DFT results

Formula; Symmetry; Case; Method; Remark; Highest-frequency Γ mode without LO–TO splitting [1/cm]
Ga2AlBP4; P3m1; -; DFT (r2SCAN); without LO-TO splitting; 694
Mg2Zn3Se4Te; R3m; -3.6% uniaxial strain along [1-100], other dimensions held; hybrid DFT (HSE06); without LO-TO splitting; 351
Al5PBi2Sb2; R3m; -; DFT (r2SCAN); without LO-TO splitting; 419
TaTi2SiC4; P3m1; -1.6% uniaxial strain along [0001]; DFT (r2SCAN); without LO-TO splitting; 776